Calculated properties

According to HSE06, Sc3GaN4 in Pmmm (+2.4% biaxial strain in the (010) plane, other dimensions held) has a calculated smallest direct gap of 1.622 eV.
At the DD-PBE0 level, β-gallium nitride (+1.5% uniaxial strain along [111]) shows a calculated smallest direct gap of 2.873 eV. In the lab, unstrained GaN (zincblende, F-43m) shows a band gap of 3.3 eV (0 K).